Formula & Symmetry & Functional & Remark & Calculated least direct gap [eV] \\
\hline
LiSmS2 & P6_3mc, #186 & HSE06 hybrid DFT & 4f levels left out & 3.27 \\